{"compound": "NiAl", "space_group": "Pm-3m", "system": "step along [1-10] on the (110) surface, unreconstructed, one layer high, from the vicinal (3 3 -1) surface with terraces 8.6 Å wide, second lowest-energy edge termination in PBEsol at midway chemical potentials, whose least coordinated atom is Ni with 7 neighbours, with 0.5 fewer Al atoms per period than the crystal and its terraces would have", "method": "LDA on rescaled PBEsol geometries", "remark": "rough, as it depends on the slab's thickness; such dipoles came out smaller than the few measured ones", "step-induced dipole moment μ per edge repeat (μ > 0 lowers the work function) [D]": 0.093}
{"compound": "RuAl (ruthenium aluminide)", "space_group": "Pm3̄m", "system": "step along [011] on the Al-ended (100) surface, unreconstructed, one layer high, from the vicinal (2 -1 1) surface with terraces 4.2 Å wide, second lowest-energy edge termination in PBEsol at midway chemical potentials, whose least coordinated atom is Al with 4 neighbours, with 1 more Al atom per period than the crystal and its terraces would have", "method": "r2SCAN+rVV10 on rescaled PBEsol geometries", "remark": "such dipoles came out smaller than the few measured ones", "step-induced dipole moment μ per edge repeat (μ > 0 lowers the work function) [D]": -0.554}
{"compound": "Rh (rhodium metal)", "space_group": "Fm3̄m", "system": "step along [011] on the (100) surface, obtained from the unreconstructed stepped (3 1̄ 1) surface with single-layer steps and 4.0 Å terraces", "method": "DFT-PBEsol", "remark": "such dipoles came out smaller than the few measured ones", "step-induced dipole moment μ per edge repeat (μ > 0 lowers the work function) [D]": 0.097}
{"compound": "CoSi2", "system": "B step (close-packed, with a triangular microfacet) on the (111) surface, fluorite structure, unreconstructed, terrace ending in a whole Si-Co-Si layer, one layer high, from the vicinal (221) surface with terraces 10.8 Å wide, third lowest-energy edge termination in PBEsol at midway chemical potentials, whose least coordinated atom is Co with 4 neighbours, with 1 fewer Si atom per period than the crystal and its terraces would have", "method": "r2SCAN+rVV10 on rescaled PBEsol geometries", "remark": "run without spin, though a magnetic state lies lower; such dipoles came out smaller than the few measured ones", "step-induced dipole moment μ per edge repeat (μ > 0 lowers the work function) [D]": 0.583}